[DFT-PBEsol] Mn₃Co₂PtNi₂ (Fmm2), ε_biax = -2.4% in the (001) plane (remark: doubtful): mean atomic volume = 11.2 Å³/atom
[WC] Mg₃YTe₄ (Cmmm): electronic density of states near the Fermi level (within about 0.2 eV) = 0.369 states/eV per atom